Computed values

HSE06 ΔSCF on r²SCAN+rVV10 geometries gives a surface Ti atom (bonded to 5 O, and to O of the adsorbate; 1.7 Å below the adsorbate-free surface's top heavy atom) beside intact adsorbed MoO2Cl2 on anatase TiO2(001) hydroxylated to 4.7 terminal OH groups/nm² (surface concentration Γ = 0.78 nm⁻²) (remark: its lab check passed, but had no case like this; the real surface's full reconstruction is left out; its calibration, in a metal, may not carry over; less sure for a transition metal in a compound) a binding energy E_b of the titanium 2p3/2 level with respect to the vacuum level of the surface without adsorbates (calibrated to one measured line) of 464.00 eV.